Calculated properties

formula  space group  case  functional  remark  result
NbZr3  Pmm2  -  PET-OMAD-S (machine-learned potential)  -  mean atomic volume 20.7 A^3/atom
Mo2IrRh  P4/mmm  -  LDA  doubtful: it includes the strain energy of another functional's geometry  alloy formation enthalpy from the P4/mmm parent compounds MoIr and MoRh -2.793 meV atom⁻¹
TiWPtAl3  Amm2  under uniaxial strain of -3% in the [010] direction, other dimensions fixed  AM05  -  calculated band gap 0.00 eV
HfGe3O8  C2/m  -  r²SCANh  -  calculated Eg (direct) 3.687 eV